Simulation summary

According to r²SCAN, an O atom (bonded to 4 Zn; 2.68 Å from the defect) at interstitial H (charge +1; as a hydroxyl; nearest metals Zn at 2.4 Å, Zn at 2.5 Å, Zn at 2.7 Å, Ga at 3.1 Å and Ga at 3.1 Å) in amorphous In-Ga-Zn oxide (In:Ga:Zn = 1:2:1) (remark: not checked against measurements; a learned potential made the glass; without the cell's charged background, about 0.2 eV higher per unit of positive charge; with the core hole its sign may differ) has an initial-state contribution to the O 1s binding energy shift from the average over O atoms in the defect-free film of 0.19 eV and an O 1s BE shift (initial state only, same atom, defective minus pristine) of 0.08 eV. According to r²SCAN, an O atom (bonded to 3 Ga; 3.51 Å from the defect) at interstitial H (charge -1; as H on metal; nearest metals Zn at 1.6 Å, Ga at 2.2 Å, Ga at 2.4 Å, Ga at 2.9 Å and Ga at 3.0 Å) in amorphous Ga-Zn oxide (Ga:Zn = 1:1) (remark: not checked against measurements; a learned potential made the glass; usually not the lowest form at this charge; without the cell's charged background, about 0.2 eV higher per unit of positive charge; with the core hole its sign may differ) has an initial-state contribution to the O 1s binding energy shift from the average over O atoms in the defect-free film of 0.13 eV and an O 1s BE shift (initial state only, same atom, defective minus pristine) of 0.01 eV. At the r²SCAN level, an O atom (bonded to 3 Ga; 2.63 Å from the defect) at interstitial H (charge -1; as H on metal; nearest metals Ga at 1.6 Å, Ga at 2.2 Å, Ga at 2.5 Å, Ga at 2.6 Å and Ga at 3.2 Å) in a-Ga<sub>2</sub>O<sub>3</sub> (remark: not checked against measurements; a learned potential made the glass; usually not the lowest form at this charge; includes a lasting rearrangement of the glass; without the cell's charged background, about 0.2 eV higher per unit of positive charge; with the core hole its sign may differ) shows an initial-state contribution to the O 1s binding energy shift from the average over O atoms in the defect-free film of 0.07 eV and an O 1s BE shift (initial state only, same atom, defective minus pristine) of -0.06 eV. According to r²SCAN, an O atom (bonded to 2 In and 2 Zn; 2.71 Å from the defect) at interstitial H (charge -1; as H on metal; nearest metals Ga at 1.6 Å, In at 2.5 Å, In at 2.5 Å, Zn at 2.6 Å and Ga at 2.6 Å) in amorphous InGaZnO4 of low density (5.53 g/cm³) (remark: not checked against measurements; a learned potential made the glass; usually not the lowest form at this charge; without the cell's charged background, about 0.2 eV higher per unit of positive charge; with the core hole its sign may differ) has an initial-state contribution to the O 1s binding energy shift from the average over O atoms in the defect-free film of 0.14 eV and an O 1s BE shift (initial state only, same atom, defective minus pristine) of 0.13 eV.